Simulation summary

[DFT-PBE] Ru₃Ir (Pmm2), +1.5% (001) biaxial strain: mean atomic volume = 14.2 Å^3/atom
[DFT-PBE] β-pyrochlore CsOs₂O₆, -3% (001) biaxial strain: mean atomic volume = 14.3 Å^3/atom